## tetragonal Ir-Cu compound Ir8Cu(110) (space group I4/mmm), 22.9 Å film
HSEsol results
remark: doubtful: it includes the strain energy of another functional's geometry
surface energy: 3.51 J/m²

## AgCd2GaO4 (space group I-42m), (100) surface, 10.2 Å film
SevenNet-l3i5 (machine-learned potential) results
surface energy: 1.00 J/m²

## orthorhombic scandium copper selenide (Sc2CuSe) (space group Cmcm), (110)-oriented surface, 10.8 Å film
HSE results
remark: doubtful: it includes the strain energy of another functional's geometry
surface energy: 1.31 J/m²

## orthorhombic Cd2HgS2Se(010) (space group Imm2), 6.3 Å film
HSEsol results
remark: doubtful: it includes the strain energy of another functional's geometry
surface energy: 0.38 J/m²

## tetragonal Ti-Ta-W compound TiTa4W5(110) (space group P4/mmm), 9.0 Å film
r²SCAN+SOC results
remark: doubtful: it includes the strain energy of another functional's geometry
surface energy: 2.94 J/m²

## NiAgCu5 (space group I4mm), (100) surface, 6.6 Å film
GGA-PBEsol results
surface energy: 1.85 J/m²

## BaV2CoO8 (space group P-3), (10-10) surface, 13.4 Å film
SevenNet-0 (machine-learned potential) results
surface energy: 0.39 J/m²

## monoclinic magnesium beryllium selenide (MgBeSe2) (space group Cm), (010)-oriented surface, 9.6 Å film
GGA-PBEsol results
surface energy: 0.46 J/m²

## hexagonal Ti-Ru-Al compound Ti2RuAl3(10-10) (space group P63/mmc), 4.4 Å film
MACE-MPA-0 (machine-learned potential) results
surface energy: 1.57 J/m²

## orthorhombic InGaPAs(010) (space group Pmm2), 14.2 Å film
GGA-PBEsol results
surface energy: 0.66 J/m²

## Ru4RhAl5 (space group P4/mmm), (110) surface, 8.4 Å film
GGA-PBEsol results
surface energy: 2.48 J/m²

## cubic Y-Zn-Al compound Y2ZnAl(110) (space group Fm-3m), 10.0 Å film
vdW-DF-C09 results
remark: doubtful: it includes the strain energy of another functional's geometry
surface energy: 1.51 J/m²

## CsRbZn2P2 (space group P-3m1), (11-20) surface, 8.1 Å film
GGA-PBEsol results
surface energy: 0.42 J/m²

## tetragonal nickel diselenide(110) (space group I41/amd), 9.7 Å film
HISS results
remark: doubtful: it includes the strain energy of another functional's geometry
surface energy: 0.36 J/m²

## tetragonal Ba2CaCu2ZnO6(101) (space group P4/mmm), 7.3 Å film
WC results
surface energy: 0.77 J/m²

## rhombohedral Pt-Cu compound Pt3Cu(11-20) (space group R-3m), 4.1 Å film
optPBE-vdW results
remark: doubtful: it includes the strain energy of another functional's geometry
surface energy: 2.05 J/m²

## monoclinic lanthanum gold sulfide (LaAuS2) (space group C2/m), (010)-oriented surface, 11.5 Å film
MACE-MPA-0 (machine-learned potential) results
surface energy: 0.48 J/m²

## monoclinic Sr4SbBr5(010) (space group C2/m), 9.2 Å film
optB88-vdW results
remark: doubtful: it includes the strain energy of another functional's geometry
surface energy: 0.49 J/m²

## monoclinic yttrium molybdenum nitride (YMoN3) (space group P21/m), (110)-oriented surface, 6.0 Å film
mBEEF results
remark: doubtful: it includes the strain energy of another functional's geometry
surface energy: 0.82 J/m²

## GaAlBAs3 (space group Cm), (010) surface, 5.6 Å film
r²SCAN+rVV10 results
surface energy: 0.98 J/m²

## orthorhombic Ba-Au-Sn compound Ba2Au2Sn(100) (space group Immm), 9.5 Å film
HSEsol results
remark: doubtful: it includes the strain energy of another functional's geometry
surface energy: 0.64 J/m²

## hexagonal silver gold aluminum oxide (AgAuAl2O4) (space group P-6m2), (11-20)-oriented surface, 4.3 Å film
HSE results
surface energy: 1.28 J/m²

## tetragonal lanthanum zinc rhodium germanide (LaZnRhGe2) (space group I-4m2), (100)-oriented surface, 8.3 Å film
PET-OMat-S (machine-learned potential) results
surface energy: 0.99 J/m²

## CaZrP (space group P4/nmm), (100) surface, 10.2 Å film
PET-OMat-S (machine-learned potential) results
surface energy: 1.03 J/m²